{"formula": "β-Ga2O3", "sg": "C2/m", "case": "interstitial oxygen neighboring a substitutional germanium impurity at the gallium site (O_{i}–Ge_{Ga}), net charge +1, Ga and O sites with coordination numbers 6 and 3 respectively, defect symmetry C1", "xc": "RPBE at r²SCAN's lattice", "length of the defect's O-O bond [Å]": 1.435}
{"formula": "ferroelectric orthorhombic HfO2", "case": "interstitial oxygen (O_{i}), q = 0, 3-coordinate O site, point group C1", "xc": "PBEsol at r²SCAN's lattice", "length of the defect's O-O bond [Å]": 1.452}
{"formula": "bare (100)-oriented copper surface", "case": "O atom (bonded to O, and to 2 Cu of the surface; one of 2 alike) of intact adsorbed O2, surface coverage 0.99 nm⁻²", "xc": "r²SCAN+rVV10", "O-O bond distance [Å]": 1.50, "adsorbate–surface O–Cu bond length [Å]": 1.93, "height relative to the topmost heavy atom of the surface before adsorption [Å]": 1.4}
{"formula": "bare (111)-oriented platinum surface", "case": "O atom (bonded to O, and to 2 Pt of the surface) of intact adsorbed O2, surface coverage 0.94 nm⁻²", "xc": "r²SCAN+rVV10", "O-O bond distance [Å]": 1.39, "d_min(O_ads–Pt_surf) [Å]": 2.12, "longest adsorbate–surface O–Pt bond [Å]": 2.13, "height relative to the topmost heavy atom of the surface before adsorption [Å]": 1.5}
{"formula": "GaN(10-10) surface with every topmost Ga capped by one NH2 and every topmost N by one H", "case": "O atom (in O2; bonded to O, and to Ga of the surface; accepting an H bond from N) of reacted O3 (split into H2NO (with NH2 from the slab, with no bond to the surface) and O2 (on Ga)), surface coverage 1.01 nm⁻²", "xc": "r²SCAN+rVV10", "remark": "other products may be lower", "O-O bond distance [Å]": 1.38, "adsorbate–surface O–Ga bond length [Å]": 1.88, "d(H···A) of the H-bond accepted from N [Å]": 2.20, "height relative to the topmost heavy atom of the surface before adsorption [Å]": -0.1}